Au4BaCaSi4 in Cmmm, No. 65 was studied in PBEsol (remark: without LO-TO splitting), where its top zone-centre optical mode equals 398 cm-1.
Within PBEsol, AgInO4Zn2 in I-42m, No. 121 is found to have a second-order elastic constant C44 of 0.69 GPa and a Poisson's ratio from the Hill-averaged bulk and shear moduli of 0.472.